LuAuSi in P-6m2 | DFT-r2SCAN | D(E<sub>F</sub>): 0.14 per eV per atom
Sc<sub>5</sub>Ir<sub>6</sub>In in Immm | DFT-r2SCAN | D(E<sub>F</sub>): 0.11 per eV per atom
Mg2TiPd8 in C2/m | DFT-r2SCAN | D(E<sub>F</sub>): 0.53 per eV per atom
Sc<sub>11</sub>Ge<sub>10</sub> in I4/mmm | DFT-r2SCAN | D(E<sub>F</sub>): 0.51 per eV per atom
HfBeSi in P6<sub>3</sub>/mmc | DFT-r2SCAN | D(E<sub>F</sub>): 0.12 per eV per atom
In in Cmce | DFT-r2SCAN | D(E<sub>F</sub>): 0.22 per eV per atom
Er3Pd7P4 in C2/m | DFT-r2SCAN | D(E<sub>F</sub>): 0.55 per eV per atom
Y<sub>3</sub>ZnAl<sub>3</sub>Sn<sub>2</sub> in P-62m | DFT-r2SCAN | D(E<sub>F</sub>): 0.41 per eV per atom
Ca<sub>2</sub>LaZn<sub>6</sub> in P6/mmm | DFT-r2SCAN | D(E<sub>F</sub>): 0.66 per eV per atom
W<sub>3</sub>MoAl in C2/m | DFT-r2SCAN | D(E<sub>F</sub>): 0.48 per eV per atom
PdZn<sub>3</sub> in I4/mmm | DFT-r2SCAN | D(E<sub>F</sub>): 0.27 per eV per atom
BaFeP in P4/nmm | r2SCAN+rVV10 | D(E<sub>F</sub>): 0.59 per eV per atom
SrAu<sub>5</sub>In in I-4m2 | DFT-r2SCAN | D(E<sub>F</sub>): 0.26 per eV per atom
Ca2MnPd3Ge4 in P-4m2 | DFT-r2SCAN | D(E<sub>F</sub>): 0.43 per eV per atom
La<sub>2</sub>MgAg<sub>3</sub>Al<sub>4</sub> in P-4m2 | DFT-r2SCAN | D(E<sub>F</sub>): 0.51 per eV per atom
CoNi5Pd2 in Immm | DFT-r2SCAN | D(E<sub>F</sub>): 0.87 per eV per atom
Y6Mg9Co2 in Pnnm | DFT-r2SCAN | D(E<sub>F</sub>): 0.73 per eV per atom
MgPt<sub>2</sub>Cu in Cmmm | DFT-r2SCAN | D(E<sub>F</sub>): 0.34 per eV per atom
Mg<sub>3</sub>Ir<sub>2</sub>Si in Fd-3m | DFT-r2SCAN | D(E<sub>F</sub>): 0.28 per eV per atom
In3ZrS6 in P21/m | DFT-r2SCAN | D(E<sub>F</sub>): 0.095 per eV per atom
YFe<sub>2</sub>Co<sub>2</sub> in I4/mmm | DFT-r2SCAN | D(E<sub>F</sub>): 0.56 per eV per atom
Hf<sub>6</sub>AlP<sub>2</sub> in P-62m | DFT-r2SCAN | D(E<sub>F</sub>): 0.23 per eV per atom
TbMnSi in P4/nmm | DFT-r2SCAN | D(E<sub>F</sub>): 0.41 per eV per atom
SrNi2Sn2 in C2/m | DFT-r2SCAN | D(E<sub>F</sub>): 0.53 per eV per atom